## N2Y3 (R-3m)
optB86b-vdW results
magnetic moment per atom: 0.00 Bohr magnetons per atom

## Ca30FeO32V (P4/mmm)
r²SCAN+U results
remark: the magnetic order is undecided
magnetic moment per atom: 0.11 Bohr magnetons per atom

## GaLa2N3 (C2/c)
r²SCAN results
magnetic moment per atom: 0.00 Bohr magnetons per atom

## CoMnSn4 (I4/m)
r²SCAN results
magnetic moment per atom: 0.17 Bohr magnetons per atom

## Cu4Hf3Si4 (Immm)
r²SCAN results
magnetic moment per atom: 0.00 Bohr magnetons per atom

## Ag4Hf3 (I4/mmm)
r²SCAN results
remark: the magnetic order is undecided
magnetic moment per atom: 0.00 Bohr magnetons per atom

## Si2Ta3 (P4/mbm)
r²SCAN results
magnetic moment per atom: 0.00 Bohr magnetons per atom

## S2SeZn3 (Fdd2)
r²SCAN+rVV10 results
magnetic moment per atom: 0.00 Bohr magnetons per atom

## Pb4S4SnTe (R3m)
r²SCAN+rVV10 results
magnetic moment per atom: 0.00 Bohr magnetons per atom

## TlBH4 (F-43m)
r²SCAN0 results
magnetic moment per atom: 0.00 Bohr magnetons per atom

## HfO3Zn (R-3c)
r²SCAN results
magnetic moment per atom: 0.00 Bohr magnetons per atom

## RbCa2Nb3O10 (P4/mmm)
HSE06 results
magnetic moment per atom: 0.00 Bohr magnetons per atom